gaseous ZnMe2(CO) | PBE0-D3(BJ) | closest Zn-C separation between the central atom and its ligands: 1.929 Å | longest Zn-C bond length, centre to ligand: 3.172 Å | IAO charge on the central Zn: 1.18 e | net Bader charge on the Zn center: 0.83 e
sandwich of non-crystalline Al₂O₃ between tungsten (110) slabs enriched in oxygen by 6.2 atoms per nm², O atom (bonded to 1 Al at 1.81 Å and 3 W at 2.03 to 2.15 Å; 3.0 Å from the defect's centre; 1.1 Å outside the electrode's outer plane) at Cl on O's site (1.8 Å into the amorphous Al2O3 from the electrode's outer plane) in a stack | PBEsol ΔSCF on r²SCAN geometries (remark: atoms' shifts narrowly missed their lab check; one small model of the interface; the stack has a lower, rebuilt form; includes a wider rearrangement of the stack; atoms move off their sites; the shift's zero is unsure by a few tenths of an eV) | O 1s CLS vs. the mean BE 3–5.5 Å from the metal in defect-free a-Al₂O₃: -0.33 eV | initial-state term of ΔEB(O 1s) relative to the mean EB at 3–5.5 Å from the metal in defect-free amorphous Al₂O₃: 1.11 eV | final-state term of ΔEB(O 1s) relative to the mean EB at 3–5.5 Å from the metal in defect-free amorphous Al₂O₃: -1.44 eV
D019 YAl₃ in P6₃/mmc, (0001) top surface, current along [11-20], single crystal with fully diffuse surfaces | r²SCAN + a Boltzmann size-effect model (remark: not checked against measurements; its bulk resistivity comes from a calculation that missed its lab check) | electrical resistivity at T = 295 K for a square cross-section interconnect line with 5 nm width: 75.3 micro-ohm cm | electrical resistivity at T = 295 K for a square cross-section interconnect line with 10 nm width: 48.6 micro-ohm cm | electrical resistivity at T = 295 K for a square cross-section interconnect line with 20 nm width: 35.1 micro-ohm cm
H-covered Si(001)-(2×1) with unrebonded SB step edges, apart from the reacting sites, reaction SiH2Cl* + H* → SiH2* + HCl(g) (elimination from an adsorbed fragment; the group's Cl leaves with the other site's H) at two neighbouring atoms of a step's edge (Si-SiH2Cl and Si-H), 4.73 nm² cell | RPBE//r²SCAN+rVV10 (remark: not checked against measurements) | overall reaction energy to separated products, best site found: 1.54 eV
amorphous MoO₃ with 4.1 OH/nm² (model of the native oxide on Mo), reaction O-H* + Hf(OtBu)4 → O-Hf(OtBu)3* + tBuOH (Hf(OtBu)4 = tetrakis(tert-butoxo)hafnium), 1.46 nm² cell, gas at 10 Pa | transition-state theory on optB88-vdW//r²SCAN+rVV10 (remark: r2SCAN+rVV10 missed its lab check on sticking probabilities; an upper limit; no saddle was found; one patch of a glass that a learned potential made; with estimated vibrations) | lg of the reactive collision probability at the surface at 250 °C: 0.0
H₂SO₄-aided reaction of Si(OH)₃-N(SiH₃)₂ (SiN cluster model) with liquid water to break the Si-N bond, 3 further explicit waters, etchant at 1 mol/L, its parts already together, associative path | ωB97M-V/SMD//B3LYP-D4 (remark: this method missed its lab check; ωB97M-V's Si-N barriers are far below those from measured etch rates) | ΔG‡ at 25 °C (maximum rise in G from the reactants or any prior minimum): 48.3 kJ/mol | log10(k_Eyring/s⁻¹) per bond at 25 °C with 1 mol/L pre-associated etchant: 4.3
stepped Rh(100) surface with a single Ir adatom at a close-packed step | transition-state theory on RPBE with PBEsol's prefactor (remark: the same calculation in r2SCAN+rVV10 missed its lab check on barriers) | step-down hop rate per path at 25 °C: 3e-11 s⁻¹ | step-down hop rate per path at 100 °C: 1.2e-06 s⁻¹ | step-down hop rate per path at 250 °C: 0.21 s⁻¹ | step-down hop rate per path at 400 °C: 170 s⁻¹
single Cr atom on unsupported 1H-phase MoSe₂ monolayer with a Mo vacancy and three of the Se atoms bonded to it also missing, cut from the upper face, where it lands from above | r²SCAN+rVV10 | Bader charge of Cr: 0.86 e | Hirshfeld moment on Cr: 3.06 μ_B | N↑ − N↓: 2 μ_B | distance of closest approach between Cr and Se atoms: 2.42 Å | distance of closest approach between Cr and Mo atoms: 2.77 Å
the gas-phase dissociative electron attachment e⁻ + RuCpH → RuH⁻ + Cp | B2GP-PLYP-D3(BJ)//ωB97X-D3(BJ) (remark: not checked against measurements) | thermodynamic threshold energy at 0 K: 3.56 eV
RuO adsorbed on Ru(0001) precovered with 13.8 Zn per nm², 1.02 nm² cell | r²SCAN+rVV10//rev-vdW-DF2 (remark: the same calculation in rev-vdW-DF2 missed its lab check on clean surfaces) | ΔEf (vs. Ru(s), H₂O(g), H₂(g)): -0.30 eV | ΔΔE_ads vs. clean surface (positive = weaker binding): -1.60 eV
In₂O₃ (amorphous), O atom (bonded to 4 In at 2.08 to 2.37 Å), defect-free, quenched sample 2 | r²SCAN with semicore states (remark: such values missed their lab check; a learned potential made the glass) | electric quadrupole coupling constant C_Q of the O-17 nucleus: -2.75 MHz
Al₃Ni₅ in Cmmm | r²SCAN+rVV10//rev-vdW-DF2 | ΔHf(298 K), harmonic approximation: -0.549 eV atom⁻¹
W(110) with 3.5 Cl per nm² on its terrace, etch step *WCl3 + *Cl → WCl4(g) (the W is an adatom, and takes Cl from the terrace), 1.13 nm² cell | r²SCAN+rVV10 (remark: not checked against measurements; a higher saddle may lie on the way) | activation energy: 0.66 eV
hydroxylated m-ZrO₂(1̄11), bridging OH coverage 4.5 nm⁻², reaction [C5H13O2Si]* + HfCl4 → Cl* + [C5H13O2Si]HfCl3* at a full inhibitor layer of trimethoxy(propyl)silane (bound by Si(nPr)(OMe)3 + H* → SiC5H13O2* + CH4O; 2.3 per nm²), 1.33 nm² cell, gas at 10 Pa | transition-state theory on r²SCAN+rVV10 (remark: not checked against measurements; from a constrained structure, not a true saddle; the constraint may raise the top; with estimated vibrations) | log₁₀ of the Arrhenius prefactor for the surface reaction starting from the adsorbed state, in s⁻¹, at 250 °C: 11.3 | common logarithm of the forward reaction rate coefficient (per second, from the adsorbed state) at 250 °C: 1.1
hydrogen interstitial in melt-quenched amorphous InGaZnO₄ (3 K/ps), mean over sites | HSE06 (remark: a learned potential made the glass; not checked against measurements) | lowest single-hop barrier, charge +1, proton hopping to another O: 0.67 eV
Si–H bond-breaking reaction of SiH₂(GeH₃)–H, a cluster model for SiGe, with OH⁻(aq), 3 further explicit waters, etchant at 1 mol/L, associative path | LC-ωPBE-D3(BJ)/SMD//B3LYP-D4 (remark: this method missed its lab check; the change with temperature is unreliable) | base-10 logarithm of the per-bond Eyring rate in s⁻¹ at 80 °C and an etchant concentration of 1 mol L⁻¹: 0.3